DFT results

## Sc4Ru3Ga (R-3m)
r2SCAN+SOC results
remark: doubtful: it includes the strain energy of another functional's geometry
formation energy: -0.7 eV/atom

## LaYO4 (Cm)
r2SCAN+D3(BJ) results
formation energy: -3.2 eV/atom

## orthorhombic Ga6Co4TiSc (Amm2)
WC results
formation energy: -0.4 eV/atom

## monoclinic RhTiCoSe4 (Cm)
GGA-PBEsol results
formation energy: -0.7 eV/atom

## trigonal NiAl8MoTa2 (P3m1)
r²SCAN results
formation energy: -0.3 eV/atom

## monoclinic Ba2GeO4 (P21/m)
r²SCAN results
formation energy: -2.7 eV/atom

## GeTiTe3 (R-3)
MS-PBEl results
remark: doubtful: it includes the strain energy of another functional's geometry
formation energy: -0.4 eV/atom

## HfZrSiGeO8 (I-4m2)
optB88-vdW results
formation energy: -3.1 eV/atom

## monoclinic BiKO2 (C2/c)
TPSS results
remark: doubtful: it includes the strain energy of another functional's geometry
formation energy: -1.4 eV/atom

## tetragonal BiSr4P2 (I-42d)
r²SCAN results
formation energy: -1.1 eV/atom

## KNaLiAu3P2 (R3m)
vdW-DF-cx results
formation energy: -0.4 eV/atom

## orthorhombic MoNb2Ta3 (Cmmm)
GGA-PBEsol results
formation energy: -0.1 eV/atom

## trigonal Al3Y9S2O (P-3m1)
GGA-PBEsol results
formation energy: -1.0 eV/atom

## orthorhombic Hg2ZnCdSTe3 (Amm2)
HSE results
formation energy: -0.4 eV/atom

## monoclinic W4NbS5Se5 (Cm), nanosheet, thickness 1 layer
rev-vdW-DF2 results
remark: doubtful: it includes the strain energy of another functional's geometry
formation energy: -0.7 eV/atom

## rhombohedral Cr7Nb6 (R-3m)
r²SCAN results
formation energy: 0.2 eV/atom

## cubic Au4K3Cs (Im-3m)
PET-OMAD-S+D3(BJ) (machine-learned potential) results
formation energy: -0.1 eV/atom

## monoclinic CuPd3Ba3 (C2/m)
r2SCAN+SOC results
remark: doubtful: it includes the strain energy of another functional's geometry
formation energy: -0.5 eV/atom

## monoclinic WMo2La3N6 (C2/m)
LAK results
remark: doubtful: it includes the strain energy of another functional's geometry
formation energy: -1.1 eV/atom

## PbGe11O16 (C222)
r²SCAN results
formation energy: -1.4 eV/atom

## orthorhombic Zn2NI (Pnma)
DFT-LDA results
remark: doubtful: it includes the strain energy of another functional's geometry
formation energy: -0.5 eV/atom

## Y6Rh2AlIn5Ge4 (Amm2)
GAM results
remark: doubtful: it includes the strain energy of another functional's geometry
formation energy: -0.5 eV/atom

## triclinic V2SeS3N6Cl4 (P1)
r²SCAN results
remark: doubtful: it includes the strain energy of another functional's geometry
formation energy: -0.3 eV/atom

## tetragonal Ga2InPtLa (P4/nmm)
r²SCAN results
formation energy: -0.9 eV/atom